Computed values

At the HSE06 on r2SCAN geometries level, a Ga atom (bonded to 5 O at 1.90 to 2.00 Å) in amorphous In-Ga-Zn-O (In:Ga:Zn = 2:1:1) (defect-free, quenched sample 6) (remark: such values missed their lab check; a learned potential made the glass) shows a ⁷¹Ga NMR quadrupolar coupling parameter C_Q of 17.5 MHz.

At the one-shot HSE06 on r2SCAN+rVV10 orbitals and geometries level, a free-standing (-111) film of 8 cation layers cut from monoclinic (P21/c) HfO2 (in-plane lattice relaxed, with areas as cut, bare) (remark: not checked against measurements; the k-mesh can miss a band edge) shows an IP (average of both sides) of 7.63 eV, an average electron affinity (EA) of the top and bottom surfaces of 2.29 eV and a calculated bandgap energy (counting any surface states) of 5.34 eV.

At the rev-vdW-DF2//r2SCAN+rVV10 level, bis(cyclopentadienyl)ruthenium adsorbed on a full inhibitor layer of pyridine (bound by pyridine → C5H4N* + ½ H2; 4.5 per nm²), less one molecule per cell, on clean TiN(100) (1.78 nm² cell) (remark: not checked against measurements) shows an adsorption energy of the intact molecule, negative when bound of -0.50 eV.

At the PBE0-D3(BJ)//ωB97X-D3(BJ) level, the gas-phase dissociation Ta(NtBu)Br3 → Ta(NtBu)Br2 + Br (remark: not checked against measurements) shows a bond strength (BDE, 0 K) of 4.26 eV.

At the ωB97X-D3(BJ) level, the transition state of the gas-phase reaction SiCl(CH3)3 + Si(CH3)(OSiH3)3 → Si(CH3)4 + SiCl(OSiH3)3 (singlet path, step 2 of 2; second reactant: a molecular model of a methyl; surface modeled: a low-k organosilicate) (remark: another of the model's groups binds in the highest saddle, which may lie too low) shows a magnitude of the imaginary wavenumber of 176 cm-1, a chlorine–hydrogen interatomic distance for the additional bond joining the reactants of 2.03 angstrom, a Mayer bond order (MBO) of the additional Cl–H bond linking the reactants of 0.12 and a Hirshfeld fragment charge (first reactant) of -0.03 e.

According to r2SCAN + T-matrix and Boltzmann transport, Fe<sub>In</sub> in Ga1 In1 O4 Zn1 in R3m (ordered model, neutral, 5 unpaired electrons, 1e20 defects/cm³, averaged over directions) (remark: this method missed its lab check; leaves out scattering by the defect's spin or reorientation; the real, disordered material conducts heat much less well; probably a little high, from the phonon mesh) has a suppression of the phonon thermal conductivity at 300 K of 5.1 % and an increase in inverse thermal conductivity at 300 K of 2.2 m K/kW.

At the r2SCAN+rVV10 level, one In atom on free-standing graphene with a trivacancy (where it lands, in a periodic sheet of 69 atoms) shows a work function on the adatom side of the sheet of 4.90 eV.

At the r2SCAN+rVV10 level, the reaction Si-O + HF → Si-F + H-O of one molecule with one Si-O bond in vitreous Si<sub>4</sub>O<sub>5</sub>N<sub>2</sub> (at one 1.59 Å bond picked as typical, with the attacked Si bonded to 4 O, and the leaving O to 2 Si at an angle of 128° to the bond, in the product) (remark: a learned potential made the glass; the attacked bond doesn't fully break) shows a d(Si–O) between the attacked and leaving atoms of 1.91 angstrom, a Si–F_mol distance at the attacked Si of 1.63 angstrom, a distance between the attacking molecule's fluorine and the transferring hydrogen of 3.20 angstrom and a separation between the departing oxygen and the hydrogen being transferred of 0.98 angstrom.

According to r2SCAN-D4//ωB97X-D3(BJ), gaseous Se(OH)(OiPr) (name: hydroxo(isopropoxo)selenium) (remark: not checked against measurements) has a vertical ionization energy of 8.47 eV, an AEA of 0.96 eV and an anion VDE of 2.52 eV.

According to scalar-relativistic CCSD(T), a single gas-phase pair of neutral Si and Nb atoms (lowest electronic state found, head-on collision, by centre-of-mass energy) (remark: not checked against measurements) has a classical turning point at 1000 eV of 0.519 angstrom and a classical turning point at 3000 eV of 0.3459 angstrom.

According to LAK on r2SCAN geometries, an O atom (bonded to 2 In and 2 Zn at 1.93 to 2.20 Å) in amorphous In-Ga-Zn-O (In:Ga:Zn = 4:2:3) (defect-free, quenched sample 6) (remark: such values missed their lab check; a learned potential made the glass) has a ¹⁷O NMR quadrupolar coupling parameter C_Q of -1.17 MHz.

According to DFT (r2SCAN), Fe_Pt at the ISF on the (111) plane in Pt in Fm-3m (remark: this method probably overstates the magnetism) has a μ(Fe) at the nearest site to the fault plane of 3.52 Bohr magnetons and a local magnetic moment on Fe in the bulk-like region away from the fault of 3.51 Bohr magnetons.

According to DFT (r2SCAN), an O vacancy filled by one H in amorphous In-Ga-Zn oxide, In:Ga:Zn atomic ratio 1:3:2 (charge -1, with H bonded to Ga at 1.60 Å, Zn at 1.82 Å, and 2.54 Å from the nearest O) (remark: a learned potential made the glass; this method's wavenumbers just missed their lab check) has a highest harmonic vibrational frequency of H of 1750 cm-1 and a Bader charge of H of -0.43 e.

At the ωB97M-V/SMD//B3LYP-D4 level, Ga–As bond cleavage in Ga(OH)<sub>2</sub>(H<sub>2</sub>O)-AsH<sub>2</sub> (a cluster model of GaAs) by HF in aqueous solution (3 further explicit waters, etchant at 1 mol/L, a path on which the metal first binds the new group) (remark: this method missed its lab check; includes the metal's uptake of water; the metal may hold too few waters) shows a G(reactant complex) − G(separated reactants) at 25 °C of -6.1 kJ mol⁻¹, a G(TS1) − G(separated reactants) for Ga–F formation at 25 °C of 31.0 kJ mol⁻¹, a free energy of intermediate 1 (bond not yet cleaved, new ligand other than water bound to the metal) at 25 °C with respect to the separated reactants of -27.2 kJ mol⁻¹, a Gibbs free energy change from the isolated reactants to the second transition state (hydrogen transfer) at 25 °C of 53.2 kJ mol⁻¹, a ΔG(IM2) relative to isolated reactants (bond unbroken, new metal-bound group other than H₂O, T = 25 °C) of -0.1 kJ mol⁻¹ and a G<sub>rel</sub> of the 3rd TS (Ga-As bond-breaking step, T = 25 °C, zero at isolated reactants) of 1.7 kJ mol⁻¹.

At the B2GP-PLYP-D3(BJ)//ωB97X-D3(BJ) level, the gas-phase DEA channel TiF<sub>2</sub>(NH<sub>2</sub>) + e⁻ → TiF<sub>2</sub>⁻ + NH<sub>2</sub> (remark: not checked against measurements) shows an E<sub>th</sub> (thermochemical, 0 K) of 3.09 eV.

At the HSE06 on r2SCAN geometries level, an O atom (bonded to 3 In; 2.58 Å from the defect) at interstitial H (charge -1; as H on metal; nearest metals In at 2.0 Å, In at 2.0 Å, In at 2.6 Å, In at 2.8 Å and In at 3.4 Å) in amorphous-phase In<sub>2</sub>O<sub>3</sub> (remark: such values missed their lab check; a learned potential made the glass; usually not the lowest form at this charge) shows a ¹⁷O NMR quadrupolar coupling parameter C_Q of 5.21 MHz.